wurtzite AlN (P63mc), Ga on Al's site next to Y on Al's site, charge +1, spin 1/2, about C1 symmetry, nucleus: Al with 4 N at 1.85 to 1.90 Å, 5.23 Å from the atom with the most spin; PBEsol on HSE06 geometries; e²qQ/h of ²⁷Al 2.39 MHz; Voronoi atomic spin population ρ 0.000 electrons
α-Al2O3, ruthenium replacing aluminum, charge +2, spin 3/2, about C3 symmetry, nucleus: Al with 6 O at 1.84 to 1.96 Å, 3.33 Å from the atom with the most spin, mean of 3 alike; r2SCAN on HSE06 geometries; e²qQ/h of ²⁷Al -2.19 MHz; Voronoi atomic spin population ρ 0.005 electrons